CdNi4Er [F-43m, No. 216]; r²SCAN; shear modulus G: 71.0 GPa; modulus of elasticity in tension: 184 GPa; Poisson ratio (ν): 0.30; crystallographic density Dx: 10.3 g/cm³; B: 150 GPa; universal elastic anisotropy index: 0.11
CaZr2Zn6 [P6/mmm]; r²SCAN; 3d-projected local density of states at the Fermi level per eV per calcium atom: 0.47; 4d-projected local density of states at the Fermi level per eV per zirconium atom: 0.82; 3d-projected local density of states at the Fermi level per eV per zinc atom: 0.009